| formula | symmetry | functional | average Bader volume per Sr atom [Å3] | average Bader volume per In atom [Å3] | average Bader volume per P atom [Å3] |
|---|---|---|---|---|---|
| Sr11InP9 | Iba2 | r2SCAN+rVV10 | 19.9 | 21.5 | 36.4 |